Computed values

crystal & symmetry & theory & bulk modulus B0 [GPa] \\
\hline
cubic HfTi3C4 & Pm-3m & DFT-r2SCAN & 253 \\
tetragonal Ta2CoIr3 & I41md & DFT-r2SCAN & 290 \\
Pt2GaGe3 & Pn-3m & DFT-r2SCAN & 128 \\
Rb2ZnTe2 & P42/mcm & r2SCAN+rVV10 & 18 \\
monoclinic VSbO5 & Cc & r2SCAN+U & 144 \\
cubic Ac3InN & Pm-3m & DFT-r2SCAN & 61 \\
tetragonal Ba2Bi & I4/mmm & DFT-PBEsol & 23 \\
monoclinic Na2ZnGeS4 & Pc & DFT-r2SCAN & 30 \\
monoclinic CuMg(OH)4 & P21/c & r2SCAN+U+rVV10 & 65 \\
SrMgCdP2 & P21/m & DFT-PBEsol & 59 \\
orthorhombic KCo2O4 & Pmmn & r2SCAN+U & 95 \\
tetragonal Ca2ZnN2 & I4/mmm & DFT-r2SCAN & 89 \\